Simulation summary

crystal; symmetry; case; method; result
NaPoSe₂; I4₁/amd, tetragonal; -; mTASK; density of states within about 0.4 eV of the Fermi level 0.186 states/eV per atom
HfV₂MoN₂; Imm2, orthorhombic; -; LDA; density of states within about 0.4 eV of the Fermi level 0.653 states/eV per atom
Ru₂CoNi₂Al₃; R3m, rhombohedral; -; MS0; "density of states within about 0.4 eV of the Fermi level 0.648 states/eV per atom; spin polarisation near the Fermi level -49.19 %; largest spin moment on one atom 2.009 μB"
CaPbCu4O6; Pmm2; 1 + 1 superlattice; LDA; density of states within about 0.4 eV of the Fermi level 0.315 states/eV per atom
Hf₂GaC; R3m, rhombohedral; -; HSE06; density of states within about 0.4 eV of the Fermi level 0.237 states/eV per atom
BaNiPdGa; P2₁/m, monoclinic; superlattice period 2 + 2; optB86b-vdW; density of states within about 0.4 eV of the Fermi level 0.571 states/eV per atom
TaNbGaC; Pc; 2 + 2 superlattice; vdW-DF3-opt1; density of states within about 0.4 eV of the Fermi level 0.345 states/eV per atom
Ta₄ReWMnCr; Pmm2, orthorhombic; superlattice period 1 + 1; LDA; density of states within about 0.4 eV of the Fermi level 0.606 states/eV per atom